DFT results

Calculations on C8H8Ag2N6O7S (Cc) with r2SCAN+rVV10 yield an electric field gradient V_zz at S of -23.3 ×10²¹ V/m², an EFG asymmetry (S) of 0.73, an abs(C_Q) for S of 39.1 MHz and a S NQR frequency ν_NQR (highest line) of 21.2 MHz.

With DFT-r2SCAN, we obtain for Mg3Pd2Ga (P4/mmm) an electric field gradient V_zz at Pd of 0.94 ×10²¹ V/m², an EFG asymmetry (Pd) of 0.00, an abs(C_Q) for Pd of 15.1 MHz, a Pd NQR frequency ν_NQR (highest line) of 4.52 MHz, an electric field gradient V_zz at Ga of -0.75 ×10²¹ V/m² and an EFG asymmetry (Ga) of 0.00.

With r2SCAN+rVV10, we obtain for AgInSiSe4 (I-4) an electric field gradient V_zz at Ag of 1.40 ×10²¹ V/m², an EFG asymmetry (Ag) of 0.00, an electric field gradient V_zz at In of -0.84 ×10²¹ V/m², an EFG asymmetry (In) of 0.00, an abs(C_Q) for In of 15.7 MHz and an In NQR frequency ν_NQR (highest line) of 2.61 MHz.

Calculations on Rb2AgYCl6 (P2_1/c) with r2SCAN+rVV10 yield an electric field gradient V_zz at Rb of 1.56 ×10²¹ V/m², an EFG asymmetry (Rb) of 0.63, an abs(C_Q) for Rb of 5.03 MHz, a Rb NQR frequency ν_NQR (highest line) of 2.68 MHz, an electric field gradient V_zz at Ag of -0.69 ×10²¹ V/m² and an EFG asymmetry (Ag) of 0.31.

Calculations on SrTiN2 (P4/nmm) with DFT-r2SCAN yield an electric field gradient V_zz at Sr of 4.70 ×10²¹ V/m², an EFG asymmetry (Sr) of 0.00, an abs(C_Q) for Sr of 34.7 MHz, a Sr NQR frequency ν_NQR (highest line) of 5.78 MHz, an electric field gradient V_zz at Ti of 0.61 ×10²¹ V/m² and an EFG asymmetry (Ti) of 0.00.

With r2SCAN+rVV10, we obtain for C11H12ClNO4 (P-1) an electric field gradient V_zz at N of 2.79 ×10²¹ V/m², an EFG asymmetry (N) of 0.29, an abs(C_Q) for N of 1.38 MHz, a N NQR frequency ν_NQR (highest line) of 1.13 MHz, an electric field gradient V_zz at Cl of 3.72 ×10²¹ V/m² and an EFG asymmetry (Cl) of 0.96.

With DFT-r2SCAN, we obtain for YNiZn4 (P-6m2) an electric field gradient V_zz at Y of 4.47 ×10²¹ V/m², an EFG asymmetry (Y) of 0.00, an electric field gradient V_zz at Ni of -1.11 ×10²¹ V/m², an EFG asymmetry (Ni) of 0.00, an abs(C_Q) for Ni of 4.36 MHz and a Ni NQR frequency ν_NQR (highest line) of 2.18 MHz.

With DFT-r2SCAN, we obtain for PrPS (Pnma) an electric field gradient V_zz at P of -11.1 ×10²¹ V/m² and an EFG asymmetry (P) of 0.67.

Calculations on Ca3MoN4 (Pmn2_1) with DFT-r2SCAN yield an electric field gradient V_zz at Mo of 11.3 ×10²¹ V/m², an EFG asymmetry (Mo) of 0.24, an abs(C_Q) for Mo of 6.00 MHz and a Mo NQR frequency ν_NQR (highest line) of 1.78 MHz.

Calculations on CoZnSb6 (C2/m) with r2SCAN+rVV10 yield an electric field gradient V_zz at Co of 1.95 ×10²¹ V/m², an EFG asymmetry (Co) of 0.70, an abs(C_Q) for Co of 19.9 MHz, a Co NQR frequency ν_NQR (highest line) of 4.03 MHz, an electric field gradient V_zz at Zn of 1.27 ×10²¹ V/m² and an EFG asymmetry (Zn) of 0.84.

Calculations on Sc5MgRu4 (P4/mmm) with DFT-r2SCAN yield an electric field gradient V_zz at Mg of -0.32 ×10²¹ V/m², an EFG asymmetry (Mg) of 0.00, an abs(C_Q) for Mg of 1.56 MHz and a Mg NQR frequency ν_NQR (highest line) of 0.467 MHz.

Calculations on NbFeNi (Imma) with DFT-r2SCAN yield an electric field gradient V_zz at Ni of 1.22 ×10²¹ V/m², an EFG asymmetry (Ni) of 0.08, an abs(C_Q) for Ni of 4.77 MHz and a Ni NQR frequency ν_NQR (highest line) of 2.39 MHz.

Calculations on CoAl5 (I4/mcm) with DFT-r2SCAN yield an electric field gradient V_zz at Co of 1.44 ×10²¹ V/m², an EFG asymmetry (Co) of 0.00, an abs(C_Q) for Co of 14.6 MHz and a Co NQR frequency ν_NQR (highest line) of 3.14 MHz.

Calculations on Pb3SnI2Br6 (C2/m) with r2SCAN+rVV10 yield an electric field gradient V_zz at Sn of -2.56 ×10²¹ V/m², an EFG asymmetry (Sn) of 0.49, an electric field gradient V_zz at I of 25.0 ×10²¹ V/m², an EFG asymmetry (I) of 0.95, an abs(C_Q) for I of 416 MHz and an I NQR frequency ν_NQR (highest line) of 111 MHz.

Calculations on LaY2Bi3 (Immm) with r2SCAN+rVV10 yield an electric field gradient V_zz at La of -2.29 ×10²¹ V/m², an EFG asymmetry (La) of 0.25, an abs(C_Q) for La of 11.4 MHz, a La NQR frequency ν_NQR (highest line) of 2.43 MHz, an electric field gradient V_zz at Y of 1.12 ×10²¹ V/m² and an EFG asymmetry (Y) of 0.07.

With r2SCAN+rVV10, we obtain for Sr8Au2N (C2/m) an electric field gradient V_zz at N of 1.93 ×10²¹ V/m², an EFG asymmetry (N) of 0.20, an abs(C_Q) for N of 0.952 MHz and a N NQR frequency ν_NQR (highest line) of 0.760 MHz.

Calculations on C5H15Cl2NPW (P-1) with r2SCAN+rVV10 yield an electric field gradient V_zz at P of -6.47 ×10²¹ V/m² and an EFG asymmetry (P) of 0.22.

Calculations on TiTaMo (P3m1) with DFT-r2SCAN yield an electric field gradient V_zz at Ti of 0.12 ×10²¹ V/m², an EFG asymmetry (Ti) of 0.00, an abs(C_Q) for Ti of 0.721 MHz, a Ti NQR frequency ν_NQR (highest line) of 0.154 MHz, an electric field gradient V_zz at Ta of -5.70 ×10²¹ V/m² and an EFG asymmetry (Ta) of 0.00.

Calculations on BaPtTe (P-6m2) with r2SCAN+rVV10 yield an electric field gradient V_zz at Ba of -3.73 ×10²¹ V/m², an EFG asymmetry (Ba) of 0.00, an abs(C_Q) for Ba of 21.3 MHz, a Ba NQR frequency ν_NQR (highest line) of 10.6 MHz, an electric field gradient V_zz at Te of -31.5 ×10²¹ V/m² and an EFG asymmetry (Te) of 0.00.

With DFT-r2SCAN, we obtain for Mg3Ag2In3 (R32) an electric field gradient V_zz at Mg of -1.38 ×10²¹ V/m², an EFG asymmetry (Mg) of 0.47, an abs(C_Q) for Mg of 6.66 MHz, a Mg NQR frequency ν_NQR (highest line) of 1.92 MHz, an electric field gradient V_zz at Ag of 3.54 ×10²¹ V/m² and an EFG asymmetry (Ag) of 0.00.

With DFT-r2SCAN, we obtain for Cu2MgMnS4 (I-42m) an electric field gradient V_zz at Cu of -0.01 ×10²¹ V/m², an electric field gradient V_zz at Mg of 0.15 ×10²¹ V/m², an EFG asymmetry (Mg) of 0.00, an abs(C_Q) for Mg of 0.709 MHz, a Mg NQR frequency ν_NQR (highest line) of 0.213 MHz and an electric field gradient V_zz at Mn of -1.40 ×10²¹ V/m².

With r2SCAN+U, we obtain for Ni2ScSnO6 (R3) an electric field gradient V_zz at Sc of 2.05 ×10²¹ V/m², an EFG asymmetry (Sc) of 0.00, an abs(C_Q) for Sc of 10.9 MHz, a Sc NQR frequency ν_NQR (highest line) of 2.33 MHz, an electric field gradient V_zz at Sn of 3.96 ×10²¹ V/m² and an EFG asymmetry (Sn) of 0.00.

Calculations on Ti4CuC2S (P-6m2) with DFT-r2SCAN yield an electric field gradient V_zz at Cu of -3.05 ×10²¹ V/m², an EFG asymmetry (Cu) of 0.00, an abs(C_Q) for Cu of 16.2 MHz, a Cu NQR frequency ν_NQR (highest line) of 8.11 MHz, an electric field gradient V_zz at C of 0.27 ×10²¹ V/m² and an EFG asymmetry (C) of 0.00.

With DFT-r2SCAN, we obtain for AmZnSbO (P4/nmm) an electric field gradient V_zz at Zn of -0.87 ×10²¹ V/m², an EFG asymmetry (Zn) of 0.00, an abs(C_Q) for Zn of 2.57 MHz, a Zn NQR frequency ν_NQR (highest line) of 0.772 MHz, an electric field gradient V_zz at Sb of -3.96 ×10²¹ V/m² and an EFG asymmetry (Sb) of 0.00.